## YGe2SbTe5 (P3m1), +1.6% uniaxial strain along [0001]
HSE06@PBE results
calculated band gap: 0.8 eV

## ZnMg4S5 (No. 87)
PBE results
density: 3.047 g/cm³
mean distance to the nearest neighbour: 2.582 Å
lattice constant a: 8.224 Å
lattice constant c: 5.204 Å
mean distance from the S site to its 6 nearest neighbours: 2.601 Å

## NiAs-type MgTe
WC results
remark: doubtful: it includes the strain energy of another functional's geometry
energy relative to the wurtzite structure: -18.55 meV/atom

## SnZrP2I2 (No. 6)
optB88-vdW results
calculated band gap: 0.0 eV

## Sn2GeTe3 (No. 164), under biaxial strain of +2% in the (11-20) plane
PBEsol results
mean in-plane stress, positive in tension: 1.872 GPa

## NbTaLi2O6 (No. 148), external pressure of 12 GPa
GLLB-SC results
mean electron effective mass: 0.87 electron masses

## zinc-blende AlAs (No. 216)
PET-MAD-S 1.6 (machine-learned potential) results
Vickers hardness (empirical estimate): 6.041 GPa
longitudinal speed of sound in a polycrystal: 5.737 km/s
transverse speed of sound in a polycrystal: 3.292 km/s
elastic Debye temperature: 383.3 K
observed: Vickers hardness = 5 GPa (zincblende), longitudinal speed of sound = 5.7 km/s (approximate, derived from GaAs/AlAs superlattice line frequencies with elastic model, along growth axis, Raman folded acoustic phonons), Debye temperature = 400 K (sphalerite)

## Zn2NF (No. 160)
PBEsol results
volume: 13 Å³ per atom